Simulation summary

DD-PBE0 on HSE06 geometries predicts that the Si_Hf–Liᵢ pair in baddeleyite-type hafnium(IV) oxide (charge 0, spin 1/2, about C1 symmetry, nucleus: O with 1 Li at 2.04 Å and 3 Hf at 2.10 to 2.15 Å, 2.87 Å from the atom with the most spin) (remark: this charge is never the stable one) has an a_iso(¹⁷O) of -33.5 MHz, an anisotropic ¹⁷O hyperfine coupling constant b (A∥ = a + 2b) of -5.12 MHz, a nuclear quadrupole coupling constant of ¹⁷O of 1.34 MHz and an integrated spin magnetization in the atom's Voronoi volume of 0.043 electrons.